Computed values

HSE06+D3(BJ) predicts that monoclinic In1 S1 Sb1 Se1 Te1 (space group Pm) (remark: doubtful: the cell and its end members may not have kept one structure) has an energy relative to the composition-weighted average of InSbS₂Se and InSbTe₂Se in their P21/m forms of 64.65 meV/atom.

PBEsol+D3(BJ) predicts that monoclinic ordered InSbTe₀.₅S₁.₅Se (space group Pm) (remark: doubtful: it includes the strain energy of another functional's geometry) has an energy relative to the composition-weighted average of InSbS₂Se and InSbTe₂Se in their P21/m forms of 42.06 meV/atom.

SCAN+rVV10 gives In2Sb2Te3SSe2 (space group Pm) (remark: doubtful: the cell and its end members may not have kept one structure) an energy relative to the composition-weighted average of InSbS₂Se and InSbTe₂Se in their P21/m forms of 32.30 meV/atom.